Simulation summary

## gaseous SnF4, name: tin tetrafluoride
binary-encounter-Bethe (BEB) theory on Hartree-Fock orbitals with an ωB97M-V threshold results
remark: not checked against measurements
total electron-impact ionization cross section at 500 eV: 4.05 Å²
total electron-impact ionization cross section at 1000 eV: 2.59 Å²